First-principles data

[r2SCAN] FeSi0.733Ti0.267 (space group Pm-3m, No. 221), statistically disordered mixed crystal: mean nearest neighbour distances (Fe–Si) = 2.40 Å, mean nearest neighbour distances (Fe–Ti) = 2.44 Å
[r2SCAN] Ti2InN0.75C0.25 (space group P63/mmc, No. 194), statistically disordered mixed crystal: mean nearest neighbour distances (Ti–N) = 2.09 Å, mean nearest neighbour distances (Ti–C) = 2.11 Å
[r²SCAN+rVV10] Zn0.857Ge0.143Te (space group F-43m, No. 216), statistically disordered mixed crystal: mean nearest neighbour distances (Zn–Te) = 2.64 Å, mean nearest neighbour distances (Ge–Te) = 2.85 Å
[r2SCAN] Bi0.5Eu0.5VO4 (space group I41/amd, No. 141), statistically disordered mixed crystal: mean nearest neighbour distances (Bi–O) = 2.44 Å, mean nearest neighbour distances (Eu–O) = 2.42 Å